Simulation summary

* ordered Ge0.5Si0.5O2 (Cmmm), uniaxial strain ∥ [100]: +1.6%: PBEsol mean electron effective mass 0.34 electron masses